DFT results

SrRuGa4 (Pmma, #51)
functional: r2SCAN
minimum ruthenium–gallium bond distance d_min: 2.37 Å
minimum strontium–gallium bond distance d_min: 3.19 Å

Ba3MnThS6 (R-3c, #167)
functional: r²SCAN+rVV10
minimum manganese–sulfur bond distance d_min: 2.61 Å
minimum thorium–sulfur bond distance d_min: 2.79 Å
minimum barium–sulfur bond distance d_min: 3.16 Å

ScHf5Co6 (Immm)
functional: r2SCAN
minimum hafnium–cobalt bond distance d_min: 2.72 Å
minimum scandium–cobalt bond distance d_min: 2.76 Å

Rb2K2OAt2 (I4/mmm)
functional: r²SCAN+rVV10
minimum potassium–oxygen bond distance d_min: 2.68 Å
minimum rubidium–oxygen bond distance d_min: 2.68 Å
minimum potassium–astatine bond distance d_min: 3.75 Å

CaPtCd (Pnma, #62)
functional: r2SCAN
minimum platinum–cadmium bond distance d_min: 2.76 Å
minimum calcium–platinum bond distance d_min: 3.05 Å

YCo2Al3 (P6/mmm)
functional: r2SCAN
minimum cobalt–aluminum bond distance d_min: 2.46 Å
minimum yttrium–cobalt bond distance d_min: 2.82 Å

K4BiPu3O12 (P-1)
functional: r²SCAN+U
minimum plutonium–oxygen bond distance d_min: 1.97 Å
minimum bismuth–oxygen bond distance d_min: 2.28 Å
minimum potassium–oxygen bond distance d_min: 2.92 Å

MnTaO5 (Pnma, #62)
functional: r²SCAN+U
minimum manganese–oxygen bond distance d_min: 1.66 Å
minimum tantalum–oxygen bond distance d_min: 1.90 Å

Ba5Mg4Zn4 (I4/m)
functional: r2SCAN
minimum magnesium–zinc bond distance d_min: 2.82 Å
minimum barium–zinc bond distance d_min: 3.38 Å

MnCuAu2 (P4/mmm, #123)
functional: r2SCAN
minimum copper–gold bond distance d_min: 2.69 Å
minimum manganese–gold bond distance d_min: 2.75 Å

La4InGe (C2/c, #15)
functional: r2SCAN
minimum lanthanum–germanium bond distance d_min: 3.16 Å
minimum lanthanum–indium bond distance d_min: 3.32 Å

Ca2HfZrP4 (P2/m)
functional: r2SCAN
minimum hafnium–phosphorus bond distance d_min: 2.65 Å
minimum zirconium–phosphorus bond distance d_min: 2.67 Å
minimum calcium–phosphorus bond distance d_min: 2.87 Å